Computed values

crystal  case  functional  remark  recoil energy threshold [eV]  recoil threshold energy normalised by the frozen-atom removal energy
clean Cu(110) + 1.4 H/nm²  recoil ejection of CuH from the surface, kick along the outward normal to the group CuH as a whole with ligands that it shared with its neighbours, which has 7 Cu-Cu and 2 H-Cu bonds to the surface and whose Cu lies 0.51 Å below the highest atom, 0.72 nm² cell at 0 K  r²SCAN molecular dynamics  this method missed its lab check on differences between elements' cohesive energies  4.66  1.09
hydroxylated monoclinic HfO2(-111), with 2.3 terminal OH, 2.3 bridging OH and 2.3 H2O per nm²  recoil ejection of H2O from the surface, kick along the outward normal to the group H2O as a whole, which has 1 O-Hf bond to the surface and whose O lies 0.25 Å below the highest atom, 1.31 nm² cell at 0 K  r²SCAN molecular dynamics  not checked against measurements; may be off, as the trajectory didn't conserve energy well; the threshold for a recoil of one of its atoms alone could be quite different  1.53  0.92